First-principles data

CsCuCl2F (space group I4/mmm, tetragonal) was studied in r2SCAN+U+rVV10, where its zz component of the Cs electric-field-gradient tensor in its principal axis system equals -3.71 ×10²¹ V/m², its asymmetry parameter of the electric field gradient at Cs equals 0.00, its size of the Cs NMR quadrupolar coupling C_Q equals 0.308 MHz, its highest pure quadrupole resonance frequency of cesium equals 0.066 MHz, its zz component of the Cl electric-field-gradient tensor in its principal axis system equals 17.8 ×10²¹ V/m² and its asymmetry parameter of the electric field gradient at Cl equals 0.17.
Within r2SCAN+U, Bi2NiTeO8 (space group Cmmm, orthorhombic) is found to have a zz component of the Bi electric-field-gradient tensor in its principal axis system of -13.1 ×10²¹ V/m², an asymmetry parameter of the electric field gradient at Bi of 0.41, a size of the Bi NMR quadrupolar coupling C_Q of 134 MHz, a highest pure quadrupole resonance frequency of bismuth of 22.0 MHz, a zz component of the Ni electric-field-gradient tensor in its principal axis system of -10.1 ×10²¹ V/m² and an asymmetry parameter of the electric field gradient at Ni of 0.23.
Cs8As2Te (space group Immm, orthorhombic) was studied in r2SCAN+rVV10, where its zz component of the As electric-field-gradient tensor in its principal axis system equals -4.04 ×10²¹ V/m², its asymmetry parameter of the electric field gradient at As equals 0.16, its size of the As NMR quadrupolar coupling C_Q equals 30.4 MHz, its highest pure quadrupole resonance frequency of arsenic equals 15.3 MHz, its zz component of the Te electric-field-gradient tensor in its principal axis system equals 6.37 ×10²¹ V/m² and its asymmetry parameter of the electric field gradient at Te equals 0.65.
Fr5Br4Cl (space group Immm, orthorhombic) was studied in r2SCAN+rVV10, where its zz component of the Cl electric-field-gradient tensor in its principal axis system equals 0.49 ×10²¹ V/m², its asymmetry parameter of the electric field gradient at Cl equals 0.67, its size of the Cl NMR quadrupolar coupling C_Q equals 0.976 MHz and its highest pure quadrupole resonance frequency of chlorine equals 0.523 MHz.
A15 V3Sb (space group Pm-3n) was studied in r2SCAN, where its zz component of the V electric-field-gradient tensor in its principal axis system equals -2.08 ×10²¹ V/m², its asymmetry parameter of the electric field gradient at V equals 0.00, its size of the V NMR quadrupolar coupling C_Q equals 2.62 MHz, its highest pure quadrupole resonance frequency of vanadium equals 0.561 MHz and its zz component of the Sb electric-field-gradient tensor in its principal axis system equals 0.00 ×10²¹ V/m².
Within r2SCAN, Zn3MnSe4 (space group P-43m) is found to have a zz component of the Zn electric-field-gradient tensor in its principal axis system of -1.26 ×10²¹ V/m², an asymmetry parameter of the electric field gradient at Zn of 0.01, a size of the Zn NMR quadrupolar coupling C_Q of 3.72 MHz, a highest pure quadrupole resonance frequency of zinc of 1.12 MHz, a zz component of the Mn electric-field-gradient tensor in its principal axis system of 0.017 ×10²¹ V/m² and an asymmetry parameter of the electric field gradient at Mn of 0.00.
Within r2SCAN+U, Ba2CuMgNi2F14 (space group P-1, triclinic) is found to have a zz component of the Mg electric-field-gradient tensor in its principal axis system of -0.93 ×10²¹ V/m², an asymmetry parameter of the electric field gradient at Mg of 0.47, a size of the Mg NMR quadrupolar coupling C_Q of 4.47 MHz and a highest pure quadrupole resonance frequency of magnesium of 1.29 MHz.
Within r2SCAN, Ca2Au5Ge3 (space group Ibam) is found to have a zz component of the Ca electric-field-gradient tensor in its principal axis system of 0.79 ×10²¹ V/m², an asymmetry parameter of the electric field gradient at Ca of 0.44, a size of the Ca NMR quadrupolar coupling C_Q of 0.782 MHz and a highest pure quadrupole resonance frequency of calcium of 0.164 MHz.